Calculated properties

aqueous cleavage of the Si-O bond of Si(OH)2-O in the ring Si(OH)2O(SiH2O)3 (a cluster model of SiO2) by HF with HCl, 3 extra explicit H2O, [preassociated etchant] = 1 M, associative mechanism by ωB97M-V/SMD//B3LYP-D4 (remark: this method missed its lab check) -> electronic energy ΔE of the third reaction intermediate (adduct) measured from the separated reactants -42.0 kJ mol⁻¹, electronic energy ΔE of transition state 4 (Si–O bond rupture) referenced to the free reactants -39.5 kJ mol⁻¹, electronic energy ΔE of the product complex referenced to the free reactants -66.0 kJ mol⁻¹
OH⁻-mediated Si–N bond scission in the SiCN model cluster SiF3-N(CH3)SiH3 in water, associative pathway, 3 additional explicit waters, etchant concentration 1 mol/L by ωB97M-V/SMD//B3LYP-D4 (remark: this method missed its lab check) -> electronic energy ΔE of the third reaction intermediate (adduct) measured from the separated reactants -119.7 kJ mol⁻¹, electronic energy ΔE of transition state 4 (Si–N bond rupture) referenced to the free reactants -117.2 kJ mol⁻¹, electronic energy ΔE of the product complex referenced to the free reactants -178.9 kJ mol⁻¹
wet-etch step in which H3PO4 in water breaks the Si-N bond of the SiCN cluster model SiF3-N(CH3)SiH3, associative pathway, 3 additional explicit waters, etchant concentration 1 mol/L by ωB97M-V/SMD//B3LYP-D4 (remark: this method missed its lab check) -> electronic energy ΔE of the third reaction intermediate (adduct) measured from the separated reactants -124.5 kJ mol⁻¹, electronic energy ΔE of the product complex referenced to the free reactants -133.4 kJ mol⁻¹